{"formula": "WAg", "sg": "Cmmm", "xc": "GGA-PBEsol", "density of states within about 0.2 eV of the Fermi energy [states/eV per atom]": 0.664, "mean Fermi speed [10⁵ m/s]": 5.820}